{"formula": "reaction NiCp(NO)* → Ni(Cp)* + NO* on Al-terminated NiAl(100)", "xc": "rev-vdW-DF2", "remark": "this method missed its lab check; it probably has a faster way to split; no saddle, as the path falls straight to the products", "energy of the proposed path's top relative to the gas-phase reactant [eV]": -3.81}